Simulation summary

r2SCANh run on CuAcOSe [P4/nmm, No. 129] finished: atomic volume = 19.4 Å3/atom
a learned potential, quasi-harmonic to first order, on a structure that the potential relaxed and DFT didn't run on Cs4Sb2S5 [C2, No. 5] finished: mean linear thermal expansivity at 300 K calculated with a machine-learned force field (MLFF) = 26.5 10⁻⁶/K, Grüneisen parameter γ at 300 K (MLIP) = 1.17, MLIP-predicted isochoric thermal pressure coefficient at 300 K = 1.22 MPa/K